Crystal, Case, Method, Remark, E_seg relative to a substitutional site in bulk Ru (negative if bound) [eV]
Zn at the (10-11)[1-210] symmetric tilt grain boundary in hcp Ru, "substituting for Ru 2.3 Å from the boundary plane, one solute atom per 0.66 nm²", r2SCAN, this method missed its lab check, -0.22